DFT results

RaSnF6 (R-3), (11-20) surface, 7.6 Å film by r²SCAN (remark: doubtful: it includes the strain energy of another functional's geometry) → surface energy σ 0.28 J/m^2
(11-20) Al1 Ga1 N2 surface (P3m1, #156), 4.7 Å film by PET-OMAD-S+D3(BJ) (machine-learned potential) → surface energy σ 2.56 J/m^2
(110) B3 aluminium arsenide surface, 4.0 Å film by PET-OMAD-S (machine-learned potential) → surface energy σ 0.68 J/m^2
(010) Cd1 Mg1 S2 surface (Cm, #8), 6.1 Å film by HSE06 → surface energy σ 0.53 J/m^2
(110) Heusler YCu2In surface, 4.6 Å film by r²SCAN → surface energy σ 1.25 J/m^2
(11-20) Ag2 Ca2 Ge2 La1 surface (R-3m, #166), 6.8 Å film by PBEsol → surface energy σ 0.98 J/m^2
(001) Pt1 Si1 Y2 surface (P2_1/m, #11), 14.6 Å film by HSE06 (remark: doubtful: it includes the strain energy of another functional's geometry) → surface energy σ 1.30 J/m^2
TiTaSb (I4/mmm), (100) surface, 8.0 Å film by HSE06 (remark: doubtful: it includes the strain energy of another functional's geometry) → surface energy σ 1.78 J/m^2
(10-11) Ag1 Pd2 Sn4 surface (R-3m, #166), 7.5 Å film by r²SCAN → surface energy σ 0.66 J/m^2
Ag2InBS4 (I-4), (100) surface, 5.5 Å film by r²SCAN → surface energy σ 0.47 J/m^2
(110) cubic NaO3Cl surface, 9.3 Å film by PBEsol → surface energy σ 0.26 J/m^2
(001) In2 Sc1 Zn1 surface (Cmcm, #63), 7.4 Å film by mBEEF (remark: doubtful: it includes the strain energy of another functional's geometry) → surface energy σ 0.77 J/m^2
(100) Ag5 Mg1 Sr1 surface (I-4m2, #119), 7.2 Å film by PBEsol → surface energy σ 1.00 J/m^2
(010) Ag1 Fe1 Y3 surface (P2_1/m, #11), 7.6 Å film by PBEsol → surface energy σ 1.08 J/m^2
Mg4IrCu2 (R-3m), (0001) surface, 14.1 Å film by PBEsol → surface energy σ 0.92 J/m^2
Cs4RuO4 (C2/m), (010) surface, 9.9 Å film by r²SCAN → surface energy σ 0.46 J/m^2